{"formula": "the reaction Ir(EtCp)(chd)* → Ir(chd)* + (EtCp)* on Ir(211) precovered with 7.7 O per nm²", "case": "1.82 nm² cell, chd: 1,3-cyclohexadiene", "xc": "optB88-vdW//rev-vdW-DF2", "remark": "the same calculation in rev-vdW-DF2 missed its lab check on clean surfaces' barriers; an adsorbate's ring lies on the surface, and has nearly left its metal; the barrier may be too high, as the path starts above the reactants' lowest state", "E_a from the adsorbed reactant [eV]": 0.44}
{"formula": "the reaction CH3C(O)2CHC(C)O* → CH3C(O)2CHCO* + C* on Rh(100)", "xc": "RPBE//rev-vdW-DF2", "E_a from the adsorbed reactant [eV]": 0.85}
{"formula": "reaction Ru(EtCp)2* → Ru(cyclo[C(CH2CH3)CCHCHCH])(EtCp)* + H* on Ru(10-15) precovered with 11.8 H per nm²", "case": "in-plane cell area 1.69 nm²", "xc": "r2SCAN+rVV10//rev-vdW-DF2", "remark": "the same calculation in rev-vdW-DF2 missed its lab check on clean surfaces' barriers; an adsorbate's ring lies on the surface, and has nearly left its metal; an adsorbed state may be short-lived", "E_a from the adsorbed reactant [eV]": 0.96}
{"formula": "surface reaction CH3CH2I(ads) → CH2CH2I(ads) + H(ads) on Mo(110) precovered with 2.3 ethylcyclopentadienyl groups per nm²", "case": "in-plane cell area 1.75 nm²", "xc": "rev-vdW-DF2", "remark": "this method missed its lab check on clean surfaces' barriers; the path may rise further; only an estimate, as no saddle converged; a reactant or product has no intact minimum; further bonds break past the saddle", "E_a from the adsorbed reactant [eV]": 0.30}